DFT results

Ta3Ge (Pnma), no spin; DFT (r2SCAN); heat of formation -0.33 eV per atom
La4BiSbO10 (P21), no spin; r²SCAN+rVV10; heat of formation -2.99 eV per atom
Bi1 Cu2 In1 Te4 (R-3m, rhombohedral); r²SCAN+rVV10; heat of formation -0.14 eV per atom
perovskite calcium iridate; DFT (r2SCAN); heat of formation -1.86 eV per atom
Hf1 In1 Pt6 (Fm-3m, cubic); DFT (r2SCAN); heat of formation -0.80 eV per atom
Co1 O4 Sb1 (I4<sub>1</sub>md, tetragonal); r²SCAN+U; heat of formation -1.45 eV per atom
Ca2TiTcO6 (P21/c); DFT (r2SCAN); heat of formation -2.94 eV per atom
V3Mn2Fe (P-3m1); DFT (PBEsol); heat of formation -0.24 eV per atom